Calculated properties

## PtCoFe [C2/m]
rSCAN results
net magnetization: 1.7 μB per atom

## NiMnK$_{14}$O$_{9}$ [P3]
PBE+U results
net magnetization: 0.3 μB per atom